Computed values

RhSi₂ (rhodium silicide) (space group Fm3̄m)
functional: vdW-DF2
bulk elastic modulus: 115 GPa

ScZrAl intermetallic (space group I4mm)
functional: GGA-PBEsol
bulk elastic modulus: 89 GPa

Ta₃Zn intermetallic (space group Pm3̄n)
functional: HSEsol
bulk elastic modulus: 194 GPa

Ti4IrCu (space group P4/mmm)
functional: HSE
bulk elastic modulus: 160 GPa

PbGe₅ (lead germanide) (space group P3m1)
functional: PET-OMat-S (machine-learned potential)
bulk elastic modulus: 47 GPa

Ti₈CuRuRh₂ intermetallic (space group I4/mmm)
functional: PET-MAD-S 1.6 (machine-learned potential)
bulk elastic modulus: 137 GPa

ScTaO₄ (scandium orthotantalate) (space group I4̄m2)
functional: DFT-LDA
bulk elastic modulus: 186 GPa

MgGeTe2 (space group P63mc)
functional: DFT-LDA
bulk elastic modulus: 35 GPa

Co₄Ni₂Al₃In₃ intermetallic (space group I4/mmm)
functional: PET-OMat-S (machine-learned potential)
bulk elastic modulus: 141 GPa

Fe₆IrRh₂Au₃ intermetallic (space group C2/m)
functional: PET-OMat-S (machine-learned potential)
bulk elastic modulus: 151 GPa

AuPt₂Zn intermetallic (space group I4̄m2)
functional: GGA-PBEsol
bulk elastic modulus: 211 GPa

Zn₄CdSeTe₄ (space group Imm2)
functional: GGA-PBEsol
bulk elastic modulus: 51 GPa